| Formula | Symmetry | System | Functional | Remark | Result |
|---|---|---|---|---|---|
| Si2H7NS | Cc | +1.5% biaxial strain in the (001) plane | rVV10 | - | effective mass of electrons 0.52 m_0 |
| Mn5Ga2Ge | I-4m2 | +2% biaxial strain in the (001) plane, other dimensions held | r²SCAN | not the ground state | total magnetic moment per atom 0.00 μ_B/atom |
| Sr2SiO4 | I4/mmm | - | LDA | - | volume 11.6 Å3/atom |
| AuZn5 | F-43m | - | r²SCAN | - | optical reflectivity at a wavelength of 589 nm 75.84 %; refractive index at a wavelength of 589 nm 3.404; extinction coefficient κ (λ = 193 nm) 1.906 |
| NaLiWO4 | I-4 | - | PET-OMat-S (machine-learned potential) | - | B_0 28 GPa |
| K2NiF4-type Ca2GeO4 | I4/mmm | -0.75% biaxial strain in the (001) plane | r²SCAN | - | effective mass of electrons 0.44 m_0 |
| CsRb2CoO4 | I-4m2 | - | vdW-DF2 | - | volume 21.9 Å3/atom |
| LaPdSi2 | Cmcm | +1.5% biaxial strain in the (001) plane | r²SCAN | - | unit cell dimension a 4.415 angstrom; lattice constant b 17.34 angstrom; unit-cell parameter c 4.185 angstrom; D_calc 6.249 g/cm³; mean distance to the closest neighbouring atom 2.643 angstrom; minimum distance from Si to its nearest neighbors 2.436 angstrom |
| FeGa | Pm-3m | - | v2-sregTM | - | total magnetic moment per atom 0.34 μ_B/atom |
| Lu3NiGa2Mg3 | P-62m | - | r²SCAN | - | heat of formation -0.45 eV per atom |
| Cs2Rb2Mg4Sb3As | I4mm | - | GGA-PBEsol | without LO-TO splitting | highest-frequency Γ mode without LO–TO splitting 274 cm^-1 |
| LaTlSe2 | R-3m | - | optB88-vdW | - | θ_D from elastic constants 187.8 K |
| double perovskite Sr2AlTaO6 | Fm-3m | +1% uniaxial strain along [110] | r²SCAN | - | D_calc 6.685 g/cm³; mean distance to the closest neighbouring atom 2.089 angstrom; minimum distance from Sr to its nearest neighbors 2.752 angstrom; longest Sr bond length in the first coordination shell 2.784 angstrom; mean lateral strain ε_lat -0.227 % |
| MgCd2Zn3Te6 | Pmm2 | - | DD-r2SCANH | - | calculated minimum direct energy gap 2.331 eV |
| Na2HgSnSe4 | I-42m | - | GGA-PBEsol | - | effective mass of electrons 0.18 m_0 |
| HgSnAs2 | Cm | - | r²SCAN | doubtful | D(E) averaged from about 0.4 eV below to about 0.4 eV above E_F 0.180 states/eV per atom |